- interstitial Cl near the interface of SiO2 on Si3N4, 2.5 Å into the amorphous SiO2 from interface 2, bonded to 1 N at charge +1, bonded to 1 Si at charge -1: TASK (remark: one site in one model; the same calculation in HSE06 missed its lab check) (0/-1) charge transition level above the VBM of amorphous Si3N4 0.61 eV